Calculated properties

Crystal	Space group	System	Functional	Shear modulus [GPa]	Young's modulus [GPa]
NaReN2	P-6m2	-	r²SCAN	116	291
ScCuBeP2	P3m1	-	r²SCAN	65	163
marcasite-type FeSe2	Pnnm	-	r²SCAN	102	240
NaBSe2	Pmna	-	r²SCAN	7	17
natisite-type lithium titanosilicate	-	-	r²SCAN	69	171
Ti4NbAl3	I4/mmm	no spin	r²SCAN	55	145
TaFeB	P-62m	no spin	GGA-PBE	177	442
hexagonal YAlO3	P63/mmc	-	GGA-PBE	83	215